{"compound": "indium zinc oxide (amorphous, 1 In per 1 Zn)", "system": "Zn atom (bonded to 4 O at 1.92 to 2.02 Å) (the higher in coupling of 2 such), defect-free, melt-quenched sample 7", "method": "r2SCAN", "remark": "such values missed their lab check; a learned potential made the glass", "⁶⁷Zn quadrupole coupling constant (C_Q) [MHz]": 24.7, "EFG asymmetry parameter η": 0.55}
{"compound": "amorphous In-Zn oxide (In:Zn = 2:1)", "system": "Zn atom (bonded to 4 O; to 5 O without the defect; 2.34 Å from the defect) at an O vacancy (charge 0; the missing O was bonded to 3 In and 1 Zn; nearest metals In at 1.7 Å, In at 2.2 Å, Zn at 2.3 Å, In at 2.7 Å and Zn at 3.4 Å)", "method": "LAK on r2SCAN geometries", "remark": "such values missed their lab check; a learned potential made the glass; it may ionize in a larger cell", "⁶⁷Zn quadrupole coupling constant (C_Q) [MHz]": 28.4}
{"compound": "gallium zinc oxide (amorphous, 1 Ga per 1 Zn)", "system": "Zn atom (bonded to 4 O at 1.94 to 2.11 Å), defect-free, melt-quenched sample 6", "method": "HSE06 on r2SCAN geometries", "remark": "such values missed their lab check; a learned potential made the glass; the sign means little, as η is near 1", "⁶⁷Zn quadrupole coupling constant (C_Q) [MHz]": -21.7}
{"compound": "indium zinc oxide (amorphous, 1 In per 5 Zn)", "system": "Zn atom (bonded to 4 O; 3.96 Å from the defect) at an O vacancy (charge 0; the missing O was bonded to 4 Zn; nearest metals Zn at 1.7 Å, Zn at 1.7 Å, Zn at 1.8 Å, Zn at 2.4 Å and Zn at 3.2 Å)", "method": "LAK on r2SCAN geometries", "remark": "such values missed their lab check; a learned potential made the glass", "⁶⁷Zn quadrupole coupling constant (C_Q) [MHz]": 12.1}
{"compound": "gallium zinc oxide (amorphous, 5 Ga per 1 Zn)", "system": "Zn atom (with a share of the trapped electrons; neighbours O at 2.05, 2.08 and 2.13 Å; nearest metal Ga at 2.60 Å; 1.84 Å from the defect) at an O vacancy (charge 0; the missing O was bonded to 2 Ga and 1 Zn; nearest metals Ga at 1.3 Å, Zn at 1.8 Å, Ga at 2.4 Å, Ga at 2.9 Å and Zn at 3.5 Å)", "method": "LAK on r2SCAN geometries", "remark": "such values missed their lab check; a learned potential made the glass", "⁶⁷Zn quadrupole coupling constant (C_Q) [MHz]": 18.2, "EFG asymmetry parameter η": 0.46}
{"compound": "a-InGaZnO (In:Ga:Zn = 3:1:2)", "system": "Zn atom (bonded to 4 O and 1 H; to 4 O without the defect; 1.79 Å from the defect) at interstitial H (charge -1; as H on metal; nearest metals Zn at 1.6 Å, Zn at 1.8 Å, Zn at 3.0 Å, Zn at 3.6 Å and Ga at 3.7 Å)", "method": "HSE06 on r2SCAN geometries", "remark": "such values missed their lab check; a learned potential made the glass; usually not the lowest form at this charge; includes a lasting rearrangement of the glass", "⁶⁷Zn quadrupole coupling constant (C_Q) [MHz]": -23.9}
{"compound": "a-InGaZnO (In:Ga:Zn = 1:3:6)", "system": "Zn atom (bonded to 4 O; 3.40 Å from the defect) at interstitial H (charge -1; as a hydroxyl; nearest metals Zn at 2.5 Å, Zn at 2.6 Å, In at 2.7 Å, In at 2.8 Å and In at 3.1 Å)", "method": "LAK on r2SCAN geometries", "remark": "such values missed their lab check; a learned potential made the glass; metals trap two of the electrons, and in HSE06 such forms are almost never as stable as charge +1", "⁶⁷Zn quadrupole coupling constant (C_Q) [MHz]": -17.1}
{"compound": "gallium zinc oxide (amorphous, 1 Ga per 2 Zn)", "system": "Zn atom (bonded to 4 O; 3.51 Å from the defect) at an O vacancy with one H 2.1 Å away (charge +1; as H on metal; the missing O was bonded to 3 Ga; the metals nearest to the vacant site are Ga at 1.9 Å, Ga at 2.2 Å, Ga at 2.4 Å, Zn at 2.6 Å and Zn at 2.7 Å)", "method": "HSE06 on r2SCAN geometries", "remark": "such values missed their lab check; a learned potential made the glass", "⁶⁷Zn quadrupole coupling constant (C_Q) [MHz]": 29.7}
{"compound": "gallium zinc oxide (amorphous, 2 Ga per 1 Zn)", "system": "Zn atom (bonded to 4 O; 3.36 Å from the defect) at interstitial H (charge -1; as H on metal; nearest metals Ga at 1.6 Å, Zn at 1.8 Å, Ga at 3.0 Å, Ga at 3.1 Å and Ga at 3.2 Å)", "method": "r2SCAN", "remark": "such values missed their lab check; a learned potential made the glass; usually not the lowest form at this charge; includes a lasting rearrangement of the glass", "⁶⁷Zn quadrupole coupling constant (C_Q) [MHz]": 19.3, "EFG asymmetry parameter η": 0.39}
{"compound": "indium zinc oxide (amorphous, 1 In per 2 Zn)", "system": "Zn atom (bonded to 4 O; 3.28 Å from the defect) at an O vacancy with one H 3.9 Å away (charge -1; as H on metal; the missing O was bonded to 1 In and 3 Zn; the metals nearest to the vacant site are In at 1.7 Å, Zn at 1.8 Å, In at 2.4 Å, In at 2.5 Å and Zn at 3.2 Å)", "method": "r2SCAN", "remark": "such values missed their lab check; a learned potential made the glass; it may ionize in a larger cell; metals trap two of the electrons, and in HSE06 such forms are almost never as stable as charge +1; includes a lasting rearrangement of the glass", "⁶⁷Zn quadrupole coupling constant (C_Q) [MHz]": -27.4, "EFG asymmetry parameter η": 0.68}
{"compound": "a-InGaZnO4 (cooling rate 3 K/ps)", "system": "Zn atom (bonded to 4 O; to 5 O without the defect; 2.31 Å from the defect) at an O vacancy holding one H (charge +1; as H on metal; the missing O was bonded to 2 In and 2 Zn; nearest metals Zn at 1.9 Å, In at 2.0 Å, Zn at 2.3 Å, In at 2.4 Å and Ga at 3.4 Å)", "method": "LAK on r2SCAN geometries", "remark": "such values missed their lab check; a learned potential made the glass", "⁶⁷Zn quadrupole coupling constant (C_Q) [MHz]": 27.0}
{"compound": "indium zinc oxide (amorphous, 1 In per 3 Zn)", "system": "Zn atom (bonded to 3 O; to 4 O without the defect; 3.04 Å from the defect) at interstitial H (charge -1; as a hydroxyl; nearest metals Zn at 2.4 Å, Zn at 2.9 Å, In at 2.9 Å, Zn at 2.9 Å and In at 3.0 Å)", "method": "LAK on r2SCAN geometries", "remark": "such values missed their lab check; a learned potential made the glass; it may ionize in a larger cell; metals trap two of the electrons, and in HSE06 such forms are almost never as stable as charge +1; includes a lasting rearrangement of the glass", "⁶⁷Zn quadrupole coupling constant (C_Q) [MHz]": 53.4}
{"compound": "a-InGaZnO (In:Ga:Zn = 5:1:3)", "system": "Zn atom (bonded to 4 O; 3.91 Å from the defect) at an O vacancy (charge +2; the missing O was bonded to 1 In and 3 Zn; nearest metals Zn at 2.2 Å, In at 2.2 Å, Zn at 2.3 Å, Zn at 2.3 Å and In at 2.8 Å)", "method": "r2SCAN", "remark": "such values missed their lab check; a learned potential made the glass", "⁶⁷Zn quadrupole coupling constant (C_Q) [MHz]": -21.1, "EFG asymmetry parameter η": 0.70}
{"compound": "a-InGaZnO (In:Ga:Zn = 2:1:3)", "system": "Zn atom (bonded to 4 O; 3.59 Å from the defect) at interstitial H (charge -1; as H on metal; nearest metals Ga at 1.6 Å, In at 1.9 Å, Zn at 2.7 Å, Zn at 3.0 Å and Ga at 3.2 Å)", "method": "r2SCAN", "remark": "such values missed their lab check; a learned potential made the glass; usually not the lowest form at this charge", "⁶⁷Zn quadrupole coupling constant (C_Q) [MHz]": 16.6, "EFG asymmetry parameter η": 0.82}
{"compound": "amorphous In-Ga-Zn oxide (In:Ga:Zn = 1:4:1)", "system": "Zn atom (bonded to 4 O at 1.91 to 2.11 Å), defect-free, quenched sample 8", "method": "HSE06 on r2SCAN geometries", "remark": "such values missed their lab check; a learned potential made the glass", "⁶⁷Zn quadrupole coupling constant (C_Q) [MHz]": -24.9}
{"compound": "a-InGaZnO (In:Ga:Zn = 2:1:2)", "system": "Zn atom (neighbours O at 1.92, 1.97 and 2.14 Å; H at 1.61 Å; nearest metal Ga at 2.97 Å; 1.61 Å from the defect) at an O vacancy holding one H (charge -1; as H on metal; the missing O was bonded to 1 In, 1 Ga and 1 Zn; nearest metals Ga at 1.5 Å, Zn at 1.9 Å, In at 2.0 Å, Zn at 3.4 Å and Zn at 3.7 Å)", "method": "HSE06 on r2SCAN geometries", "remark": "such values missed their lab check; a learned potential made the glass; it may ionize in a larger cell; metals trap two of the electrons, and in HSE06 such forms are almost never as stable as charge +1", "⁶⁷Zn quadrupole coupling constant (C_Q) [MHz]": 28.7, "EFG asymmetry parameter η": 0.38}
{"compound": "a-InGaZnO (In:Ga:Zn = 1:1:2)", "system": "Zn atom (bonded to 5 O at 2.03 to 2.43 Å), defect-free, melt-quenched sample 8", "method": "HSE06 on r2SCAN geometries", "remark": "such values missed their lab check; a learned potential made the glass", "⁶⁷Zn quadrupole coupling constant (C_Q) [MHz]": 29.1}
{"compound": "a-InGaZnO (In:Ga:Zn = 1:2:1)", "system": "Zn atom (bonded to 4 O; 3.23 Å from the defect) at interstitial H (charge +1; as a hydroxyl; nearest metals In at 2.6 Å, Zn at 2.7 Å, In at 2.8 Å, Zn at 2.9 Å and In at 3.0 Å)", "method": "LAK on r2SCAN geometries", "remark": "such values missed their lab check; a learned potential made the glass", "⁶⁷Zn quadrupole coupling constant (C_Q) [MHz]": 32.6}
{"compound": "gallium zinc oxide (amorphous, 1 Ga per 5 Zn)", "system": "Zn atom (bonded to 5 O; to 4 O without the defect; 2.48 Å from the defect) at interstitial H (charge -1; as a hydroxyl; nearest metals Zn at 2.3 Å, Zn at 2.4 Å, Zn at 2.5 Å, Ga at 2.5 Å and Zn at 2.7 Å)", "method": "HSE06 on r2SCAN geometries", "remark": "such values missed their lab check; a learned potential made the glass; metals trap two of the electrons, and in HSE06 such forms are almost never as stable as charge +1; includes a lasting rearrangement of the glass", "⁶⁷Zn quadrupole coupling constant (C_Q) [MHz]": 14.9}
{"compound": "a-InGaZnO (In:Ga:Zn = 5:1:6)", "system": "Zn atom (bonded to 4 O; 3.48 Å from the defect) at interstitial H (charge -1; as H on metal; nearest metals Zn at 1.7 Å, In at 1.9 Å, Zn at 2.2 Å, Zn at 3.3 Å and Zn at 3.3 Å)", "method": "r2SCAN", "remark": "such values missed their lab check; a learned potential made the glass; usually not the lowest form at this charge", "⁶⁷Zn quadrupole coupling constant (C_Q) [MHz]": 21.5, "EFG asymmetry parameter η": 0.34}
{"compound": "a-InGaZnO (In:Ga:Zn = 1:3:2)", "system": "Zn atom (bonded to 5 O and 1 H; to 6 O without the defect; 1.87 Å from the defect) at an O vacancy with one H 3.9 Å away (charge -1; as H on metal; the missing O was bonded to 1 Ga and 3 Zn; the metals nearest to the vacant site are Ga at 1.6 Å, Zn at 1.6 Å, Ga at 2.0 Å, Ga at 3.2 Å and Ga at 3.3 Å)", "method": "HSE06 on r2SCAN geometries", "remark": "such values missed their lab check; a learned potential made the glass; it may ionize in a larger cell; metals trap two of the electrons, and in HSE06 such forms are almost never as stable as charge +1", "⁶⁷Zn quadrupole coupling constant (C_Q) [MHz]": 10.4}
{"compound": "a-InGaZnO (In:Ga:Zn = 1:1:4)", "system": "Zn atom (bonded to 4 O; 3.67 Å from the defect) at an O vacancy (charge 0; the missing O was bonded to 1 In and 3 Zn; nearest metals Zn at 1.5 Å, Zn at 1.6 Å, Zn at 1.6 Å, In at 2.4 Å and Zn at 3.6 Å)", "method": "HSE06 on r2SCAN geometries", "remark": "such values missed their lab check; a learned potential made the glass", "⁶⁷Zn quadrupole coupling constant (C_Q) [MHz]": 15.1}
{"compound": "a-InGaZnO (In:Ga:Zn = 4:1:1)", "system": "Zn atom (bonded to 5 O; to 6 O without the defect; 2.55 Å from the defect) at an O vacancy with one H 3.7 Å away (charge -1; as H on metal; the missing O was bonded to 4 In; the metals nearest to the vacant site are Ga at 1.7 Å, In at 1.7 Å, In at 1.8 Å, In at 3.2 Å and Zn at 3.6 Å)", "method": "LAK on r2SCAN geometries", "remark": "such values missed their lab check; a learned potential made the glass; it may ionize in a larger cell; metals trap two of the electrons, and in HSE06 such forms are almost never as stable as charge +1", "⁶⁷Zn quadrupole coupling constant (C_Q) [MHz]": 18.4}
{"compound": "a-InGaZnO (In:Ga:Zn = 3:2:1)", "system": "Zn atom (bonded to 4 O; to 5 O without the defect; 2.53 Å from the defect) at an O vacancy (charge +2; the missing O was bonded to 2 In, 1 Ga and 1 Zn; nearest metals In at 2.5 Å, Zn at 2.5 Å, In at 2.6 Å, Ga at 3.1 Å and Ga at 3.1 Å)", "method": "LAK on r2SCAN geometries", "remark": "such values missed their lab check; a learned potential made the glass", "⁶⁷Zn quadrupole coupling constant (C_Q) [MHz]": -32.0}